| compound | space group | theory | result |
|---|---|---|---|
| Cd₃O₂S | Cc | r2SCAN | root-mean-square displacement of Cd along one axis at 0 K 0.045 angstrom; root-mean-square displacement of O along one axis at 0 K 0.059 angstrom; root-mean-square displacement of S along one axis at 0 K 0.055 angstrom |
| ZnGa₂TeSe₃ | P1 | r2SCAN+rVV10 | root-mean-square displacement of Zn along one axis at 0 K 0.049 angstrom; root-mean-square displacement of Ga along one axis at 0 K 0.044 angstrom; root-mean-square displacement of Te along one axis at 0 K 0.039 angstrom; root-mean-square displacement of Se along one axis at 0 K 0.043 angstrom |
| GeS (germanium monosulfide) | P6₃mc | r2SCAN+rVV10 | root-mean-square displacement of Ge along one axis at 0 K 0.052 angstrom; root-mean-square displacement of S along one axis at 0 K 0.059 angstrom |
| MgBeTe₂ | Pmn2₁ | r2SCAN+rVV10 | root-mean-square displacement of Mg along one axis at 0 K 0.061 angstrom; root-mean-square displacement of Be along one axis at 0 K 0.073 angstrom; root-mean-square displacement of Te along one axis at 0 K 0.041 angstrom |